First-principles data

crystal, space group, case, functional, remark, result
PtAgIr6, "P4/mmm, #123", -, rev-vdW-DF2, -, DOS within ~0.2 eV of EF 1.499 states/eV per atom
BaPbTa2O6, "P4/mmm, #123", -1% isotropic strain within the (001) plane, MS2, -, DOS within ~0.2 eV of EF 0.332 states/eV per atom
CsCl-type TiAl, -, -, r2SCAN-L, -, DOS within ~0.2 eV of EF 1.047 states/eV per atom; average Fermi velocity 2.895 10⁵ m/s
SbTeSe3, P21/m, at 1.5 GPa, r2SCAN+D4, doubtful: the cell's symmetry or starting geometry may have kept it from a lower structure, DOS within ~0.2 eV of EF 0.363 states/eV per atom